DFT results

Ge2BiSbTe5 (Cm) by GGA-PBEsol (remark: without LO-TO splitting) -> highest zone-center phonon 159 cm-1
TiVO4 (P-421m) by GGA-PBE (remark: without LO-TO splitting) -> highest zone-center phonon 718 cm-1